DFT results

| Compound | Symmetry | Case | Method | Remark | Surface energy [J/m2] |
|---|---|---|---|---|---|
| CrB-type ScSi | Cmcm | (100) surface, 4.0 Å film | HSE | doubtful: it includes the strain energy of another functional's geometry | 1.90 |